First-principles data

Q: What does RPBE//rev-vdW-DF2 give for cleavage of hydrogen from surface-bound CH3CH2CH2CH2, with CH3CH2CH2CH and H both staying adsorbed, on C54-TiSi2(111) terminated by silicon?
A: The forward barrier Ea,fwd, referenced to the adsorbed reactant is 0.93 eV.

Task: estimate the rev-vdW-DF2 result for WOCl(a) → WO(a) + Cl(a) on the W(110) facet (remark: this method missed its lab check).
Answer: forward barrier Ea,fwd, referenced to the adsorbed reactant 0.73 eV

Q: What does optB88-vdW//rev-vdW-DF2 give for Mo(CO)(NO)(ads) → Mo(NO)(ads) + CO(ads) on Mo(110) (remark: the same calculation in rev-vdW-DF2 missed its lab check)?
A: The forward barrier Ea,fwd, referenced to the adsorbed reactant is 1.22 eV.

Q: What does r2SCAN+rVV10//rev-vdW-DF2 give for the bond-breaking step that turns adsorbed CH3NC(CH3)NCH into adsorbed CH2NC(CH3)NCH plus hydrogen adatom on Al/Co-terminated CoAl(110) (remark: the same calculation in rev-vdW-DF2 missed its lab check; the slab's lower magnetic state isn't used)?
A: The forward barrier Ea,fwd, referenced to the adsorbed reactant is 0.60 eV.

Q: What does r2SCAN+rVV10//rev-vdW-DF2 give for the reaction Ru(C6H6)(tmm)* → Ru(CH2C(CH)CH2)(C6H6)* + H* on Ru(0001) precovered with 12.6 O per nm² (1.59 nm² cell, tmm: trimethylenemethane) (remark: the same calculation in rev-vdW-DF2 missed its lab check on clean surfaces' barriers; includes a transfer of charge that depends on the cell, and is probably overstated; the barrier may be too low, as DFT didn't follow the whole path)?
A: The forward barrier Ea,fwd, referenced to the adsorbed reactant is 0.83 eV.

Q: What does rev-vdW-DF2 give for the reaction C2H2* → 2 CH* on N-terminated ε-TaN(10-11) (remark: this method missed its lab check; a much lower path may exist)?
A: The forward barrier Ea,fwd, referenced to the adsorbed reactant is 2.28 eV and the transition-state level on the energy profile, with the gas-phase reactant as zero is -1.36 eV.

Q: What does rev-vdW-DF2 give for the reaction CH2C(CH)NH2* → CH2C(C)NH2* + H* on Mo/N-terminated β-Mo2N(001) (remark: this method missed its lab check; the program warned about an electronic state)?
A: The forward barrier Ea,fwd, referenced to the adsorbed reactant is 0.32 eV.

Q: What does rev-vdW-DF2 give for dissociation of adsorbed RhF into adsorbed Rh and adsorbed F on Al/Rh-terminated RhAl(110) (remark: this method missed its lab check)?
A: The forward barrier Ea,fwd, referenced to the adsorbed reactant is 0.41 eV.

Q: What does optB88-vdW//rev-vdW-DF2 give for HF(ads) → F(ads) + H(ads) on Rh(111) at 11.9 nm⁻² O precoverage (supercell area of 1.01 nm²) (remark: the same calculation in rev-vdW-DF2 missed its lab check on clean surfaces' barriers)?
A: The forward barrier Ea,fwd, referenced to the adsorbed reactant is 1.16 eV, the Ea of the reverse step, with the products adsorbed apart as the reference is 0.43 eV, the transition-state level on the energy profile, with the gas-phase reactant as zero is 0.92 eV and the ΔΔE_TS (covered − clean, each vs. gas phase) is 0.54 eV.

Q: What does RPBE//rev-vdW-DF2 give for the dissociation CuO(Me-amd)* → CuO* + Me-amd* on the Cu(111) surface (Me-amd: N,N'-dimethylacetamidinate)?
A: The forward barrier Ea,fwd, referenced to the adsorbed reactant is 0.85 eV.

Task: estimate the rev-vdW-DF2 result for the elementary step SiH3F* + * → SiH3* + F* on CoSi2(111) with Si termination (remark: this method missed its lab check).
Answer: forward barrier Ea,fwd, referenced to the adsorbed reactant 0.80 eV and transition-state level on the energy profile, with the gas-phase reactant as zero 0.55 eV

Task: estimate the RPBE//rev-vdW-DF2 result for the dissociation step *SiH2CH3 → *CH3 + *SiH2 on the (111) facet of NiSi terminated by both Ni and Si.
Answer: forward barrier Ea,fwd, referenced to the adsorbed reactant 1.04 eV

Task: estimate the r2SCAN+rVV10//rev-vdW-DF2 result for CH3C(CH3)N(a) → CH3C(CH2)N(a) + H(a) on the Co(0001) facet (remark: the same calculation in rev-vdW-DF2 missed its lab check).
Answer: forward barrier Ea,fwd, referenced to the adsorbed reactant 1.01 eV

Q: What does rev-vdW-DF2 give for the elementary step SiFI3* + * → SiFI2* + I* on NbSi2(10-12) with Si termination (remark: this method missed its lab check)?
A: The forward barrier Ea,fwd, referenced to the adsorbed reactant is 0.16 eV and the transition-state level on the energy profile, with the gas-phase reactant as zero is -0.60 eV.

Q: What does r2SCAN+rVV10//rev-vdW-DF2 give for the elementary step CH3CH2NHCH3* → CH3CHNHCH3* + H* on the Ni-terminated (100) surface of δ-Ni2Si (axes b < a < c) (remark: the same calculation in rev-vdW-DF2 missed its lab check)?
A: The forward barrier Ea,fwd, referenced to the adsorbed reactant is 1.12 eV and the transition-state level on the energy profile, with the gas-phase reactant as zero is -0.65 eV.

Task: estimate the rev-vdW-DF2 result for the reaction CNH2* → NH2* + C* on Si-terminated TaSi2(10-12) (remark: this method missed its lab check; the surface itself rearranges).
Answer: forward barrier Ea,fwd, referenced to the adsorbed reactant 1.16 eV

Task: estimate the rev-vdW-DF2 result for the fragmentation of adsorbed CH3NH2 into CH3 and NH2 adspecies on Al-terminated RuAl(100) (remark: this method missed its lab check; the program warned about an electronic state).
Answer: forward barrier Ea,fwd, referenced to the adsorbed reactant 1.81 eV

Q: What does rev-vdW-DF2 give for the reaction CH3CCH* → CH2CCH* + H* on Ru/Si-terminated CsCl-type RuSi(110) (remark: this method missed its lab check)?
A: The forward barrier Ea,fwd, referenced to the adsorbed reactant is 0.69 eV and the transition-state level on the energy profile, with the gas-phase reactant as zero is -1.09 eV.

Q: What does rev-vdW-DF2 give for IrO(acac)* → Ir(acac)* + O* on the Ir(211) surface (acac: acetylacetonate) (remark: this method missed its lab check; the barrier may be too low, as DFT didn't follow the whole path)?
A: The forward barrier Ea,fwd, referenced to the adsorbed reactant is 0.59 eV.

Task: estimate the RPBE//rev-vdW-DF2 result for the reaction Ni(acac)2* → Ni(acac)* + acac* on Al/Ni-terminated NiAl(110) precovered with 2.4 CH3 per nm² (1.64 nm² cell, acac: acetylacetonate) (remark: only an estimate, as no saddle converged; the reactant is unbound in this method, so this means little).
Answer: forward barrier Ea,fwd, referenced to the adsorbed reactant 1.02 eV

Task: estimate the rev-vdW-DF2 result for the reaction Al(Me-amd)(CH3)2* → Al(Me-amd)(CH3)* + CH3* on Ni(111) (Me-amd: N,N'-dimethylacetamidinate) (remark: this method missed its lab check).
Answer: forward barrier Ea,fwd, referenced to the adsorbed reactant 0.07 eV and transition-state level on the energy profile, with the gas-phase reactant as zero -1.73 eV

Q: What does optB88-vdW//rev-vdW-DF2 give for the reaction CHNH* → CNH* + H* on Si-terminated tetragonal MoSi2(112) (remark: the same calculation in rev-vdW-DF2 missed its lab check)?
A: The forward barrier Ea,fwd, referenced to the adsorbed reactant is 1.12 eV.

Task: estimate the rev-vdW-DF2 result for SiBr2I(a) → SiBrI(a) + Br(a) on the Si-terminated (112) face of the tetragonal polymorph of WSi2 (remark: this method missed its lab check; the saddle is mainly another motion than the bond's breaking).
Answer: forward barrier Ea,fwd, referenced to the adsorbed reactant 0.05 eV

Q: What does optB88-vdW//rev-vdW-DF2 give for the reaction Al(C2H5)(acac)* → Al(C2H5)* + acac* on Al-terminated θ-CuAl2(001) (acac: acetylacetonate) (remark: the same calculation in rev-vdW-DF2 missed its lab check; DFT didn't follow the whole path)?
A: The forward barrier Ea,fwd, referenced to the adsorbed reactant is 0.87 eV.

Task: estimate the r2SCAN+rVV10//rev-vdW-DF2 result for the bond-breaking step that turns adsorbed C2H6 into adsorbed C2H5 plus hydrogen adatom on Co/Si-terminated CoSi(100) (remark: the same calculation in rev-vdW-DF2 missed its lab check; the slab's lower magnetic state isn't used).
Answer: forward barrier Ea,fwd, referenced to the adsorbed reactant 0.70 eV and transition-state level on the energy profile, with the gas-phase reactant as zero 0.25 eV

Task: estimate the rev-vdW-DF2 result for the reaction Ti(N(CH3)2)3(Cp)* → Ti(N(CH3)2)2(Cp)* + N(CH3)2* on Al-terminated γ-TiAl(110) (remark: this method missed its lab check).
Answer: forward barrier Ea,fwd, referenced to the adsorbed reactant 0.69 eV and transition-state level on the energy profile, with the gas-phase reactant as zero -0.36 eV

Task: estimate the r2SCAN+rVV10//rev-vdW-DF2 result for the dissociation of SiH2N(C(CH3)(NCH(CH3)2))(CH(CH3)2)* into iPr-amd* and SiH2* on Si-terminated NiSi2(111) (iPr-amd: N,N'-diisopropylacetamidinate) (remark: the same calculation in rev-vdW-DF2 missed its lab check).
Answer: forward barrier Ea,fwd, referenced to the adsorbed reactant 0.84 eV

Q: What does optB88-vdW//rev-vdW-DF2 give for the elementary step CH2* + * → CH* + H* on Al3Ta(110) with Al termination (remark: the same calculation in rev-vdW-DF2 missed its lab check)?
A: The forward barrier Ea,fwd, referenced to the adsorbed reactant is 0.97 eV.

Q: What does r2SCAN+rVV10//rev-vdW-DF2 give for the bond-breaking step that turns adsorbed ScCl2 into adsorbed ScCl plus chlorine adatom on Al/Sc-terminated Al3Sc(111) (remark: the same calculation in rev-vdW-DF2 missed its lab check)?
A: The forward barrier Ea,fwd, referenced to the adsorbed reactant is 0.93 eV.